DFT (PBE) predicts that luzonite-type In0.25Ga0.75As has a volume per atom of 25.2 Å^3/atom.
AM05 predicts that an As-on-Sb substitution (next to 4 Ga) in Ga3Al3P4Sb2 in Pmm2, No. 25 (1 out of 4) (remark: doubtful: it includes the strain energy of another functional's geometry) has a substitution energy of -0.52 eV.
SCAN predicts that a neutral P-site vacancy in SrSnP in P4/nmm, No. 129 (24-atom cell, chemical potentials of the pure elements) (remark: doubtful: it includes the strain energy of another functional's geometry) has a formation enthalpy of 1.28 eV.
DFT-LDA predicts that the (11-20) surface of CoNi in R-3m (3.7 Å film) has a work function φ of 4.58 eV.
DFT-LDA predicts that a Sb-on-Se substitution in MoReS3Se in P3m1, No. 156 (-3% biaxial strain in the (0001) plane, 1/4 doping) (remark: doubtful: it includes the strain energy of another functional's geometry) has a substitution energy of 0.38 eV.
r2SCAN meta-GGA predicts that copper(II) selenide in F-43m, No. 216 has a density of electronic states g(E) within roughly 0.2 eV on either side of the Fermi level of 0.796 states/eV per atom and a Fermi velocity averaged over the Fermi surface of 5.342 10⁵ m/s.
SCAN gives ordered Na0.5Li0.5Ta0.5Nb0.5O3 in R3, No. 146 (remark: doubtful: it includes the strain energy of another functional's geometry) an alloy formation enthalpy from the R3 parent compounds Li2TaNbO6 and Na2TaNbO6 of 16.60 meV/atom.
DFT (PBEsol) predicts that Ru2CoNi in Pmmm, No. 47 has a bulk elastic modulus of 292 GPa.
SevenNet-l3i5+D3(BJ) (machine-learned potential) predicts that BiAsSb2S2Te4 in Cm, No. 8 has a volume per atom of 29.0 Å^3/atom.
SevenNet-l3i5 (machine-learned potential) gives CoAg in P-6m2 (remark: without LO-TO splitting) a highest optical phonon frequency at Γ of 238 cm⁻¹.
DFT (PBE) predicts that a neutral Mo-site vacancy in HfMoSe3Te in P3m1, No. 156 (24-atom cell, chemical potentials of the pure elements) (remark: doubtful: it includes the strain energy of another functional's geometry) has a formation enthalpy of 4.64 eV.
DFT (PBE) gives a (001)-oriented beta-iron monoboride surface in Pnma, No. 62 (film 4.0 angstroms in thickness) a net magnetic moment μ of 1.00 Bohr magnetons per atom.